Crystal; Symmetry; Case; Method; Remark; Specific surface energy [J/m2]
C2CrSc(10-10) slab; No. 194; -; DFT (r2SCAN); -; 1.9
AgIn7Rb2(102) slab; No. 115; -; DFT (r2SCAN); -; 0.5
BaZn2O3; Immm; (110) surface; r2SCAN+rVV10; -; 1.1
VSe2I2; C2/m; (011) surface; DFT (r2SCAN); -; 0.0
BiTiRuO6; P312; (10-11) surface; DFT (r2SCAN); -; 0.8
Al3Fe4Ga(112) slab; No. 47; -; DFT (r2SCAN); -; 1.5
SeTe2Y4(10-11) slab; No. 166; -; DFT (r2SCAN); -; 0.8
Sc3Ni2Al4; Cmcm; (010) surface; DFT (r2SCAN); -; 1.5
AgO32Sn8W7(001) slab; No. 1; -; DFT (r2SCAN); -; 0.2
F5FeK2(20-1) slab; No. 12; -; r2SCAN+U; -; 0.3
NiPSc(210) slab; No. 62; no spin; DFT-PBEsol; -; 1.6
PdSi3Th2(110) slab; No. 69; -; r2SCAN+rVV10; -; 1.6
BaP3Pt2(001) slab; No. 14; -; r2SCAN+rVV10; -; 1.0
Fe3NNb3(111) slab; No. 227; no spin; DFT (r2SCAN); -; 2.7
Al16As32Ga15Y(102) slab; No. 121; -; DFT (r2SCAN); -; 0.9
Al3La2Mg(10-14) slab; No. 166; -; r2SCAN+rVV10; -; 1.3
Ba8HfO24Ti7(100) slab; No. 107; -; DFT (r2SCAN); -; 1.1
Y2Zn3(001) slab; No. 71; -; DFT (r2SCAN); -; 1.2
hafnium carbodiimide(001) slab; No. 60; -; DFT (r2SCAN); -; 0.5
B2Nb2Re(221) slab; No. 127; -; DFT (r2SCAN); -; 3.4
Ga2O7Ti2(001) slab; No. 10; -; DFT (r2SCAN); -; 0.9
AuLaPd2(210) slab; No. 123; -; DFT (r2SCAN); -; 1.0
Na6PdSn2(01-12) slab; No. 166; -; DFT (r2SCAN); -; 0.4
AgCaF4(100) slab; No. 140; -; DFT (r2SCAN); -; 0.6
CuInS4Sn thiospinel(121) slab; No. 74; -; DFT (r2SCAN); -; 0.5
Mn2Se6Ta(20-1) slab; No. 12; -; r2SCAN+rVV10; -; 0.2
TiS; P63/mmc; (20-21) surface; DFT (r2SCAN); -; 1.2
CdHg2SeTe2(100) slab; No. 36; -; r2SCAN+rVV10; -; 0.2
In2MgO6Sn(10-14) slab; No. 146; -; DFT (r2SCAN); may be polar; 1.4
Fe5Ti(211) slab; No. 216; -; DFT (r2SCAN); -; 2.6
Tl3VSe2S2; Fmm2; (331) surface; r2SCAN+rVV10; -; 0.3
Mo4Si3V(100) slab; No. 140; -; DFT (r2SCAN); -; 2.5